{"compound": "MgLa₂Hg₃", "space_group": "No. 123", "method": "r²SCAN", "ρ_calc [g/cm3]": 9.599, "mean nearest-neighbour (NN) spacing [Å]": 3.199, "a-axis length [Å]": 3.582, "c lattice constant [Å]": 12.19, "average of the 8 shortest interatomic distances from the Mg site [Å]": 3.039}
{"compound": "Hg₃Zn₂S₄Te", "space_group": "No. 160", "method": "r²SCAN", "ρ_calc [g/cm3]": 6.531, "mean nearest-neighbour (NN) spacing [Å]": 2.458, "a-axis length [Å]": 4.139, "c lattice constant [Å]": 50.83, "average of the 4 shortest interatomic distances from the Hg site [Å]": 2.580}
{"compound": "ZnHOF", "space_group": "No. 31", "method": "r²SCAN", "ρ_calc [g/cm3]": 4.682, "mean nearest-neighbour (NN) spacing [Å]": 1.431, "a-axis length [Å]": 3.089, "lattice constant b [Å]": 5.087, "c lattice constant [Å]": 4.577, "minimum pair distance r_min around Zn sites [Å]": 2.031}
{"compound": "TiTaMo₆", "space_group": "No. 38", "method": "r²SCAN", "ρ_calc [g/cm3]": 10.54, "mean nearest-neighbour (NN) spacing [Å]": 2.728, "a-axis length [Å]": 4.484, "lattice constant b [Å]": 6.329, "c lattice constant [Å]": 8.932, "average of the 8 shortest interatomic distances from the Mo site [Å]": 2.739}